r2SCAN + T-matrix and Boltzmann transport gives Mn_Si in 3C-carborundum (RTA at 300 K, 1×10^20 uncharged defects per cm³, each with 3 unpaired electrons) (remark: this method missed its lab check; leaves out scattering by the defect's spin or reorientation; rough, as its electronic state depends on the k-points; rough, as an atom is too loosely held to be harmonic; sensitive to a small gap between the defect's levels) a frequency below which phonons contribute 50% of κL of 9.7 THz and a phonon MFP Λ at κ_cum/κL = 50% of 34 nm.